Computed values

Task: estimate the PBEsol result for the (100) surface of CrIr2Rh (Ama2) (8.5 Å film) (remark: doubtful).
Answer: surface energy 2.81 J m-2

Task: estimate the r2SCAN+rVV10 result for the Co₂SrGeN (100) surface (Cmcm) (5.8-Å-thick slab).
Answer: surface energy 1.77 J m-2

Task: estimate the PBEsol result for the GaSc₄GeC₂ (112̄0) surface (P6̄m2) (6.5-Å-thick slab).
Answer: surface energy 1.44 J m-2

Task: estimate the PET-OMat-S (machine-learned potential) result for the (100) surface of ZrMoN (P4/nmm) (4.8 Å film).
Answer: surface energy 2.60 J m-2